bare Ta(110) surface, surface Ta atom (bonded to 10 Ta, and to F of the adsorbate; 0.1 Å above the adsorbate-free surface's top heavy atom; one of 5 alike) beside reacted NF3 (split into N (on Ta) and 3 × F (on Ta)), surface coverage 0.81 nm⁻² by r²SCAN on r²SCAN+rVV10 geometries (remark: other products may be lower) → Bader charge of Ta (ground state) 0.27 e, Bader charge of Ta (with the core hole, counting its charge) -0.42 e, range of the initial-state Ta 4f7/2 shifts over the like atoms (highest less lowest) 0.31 eV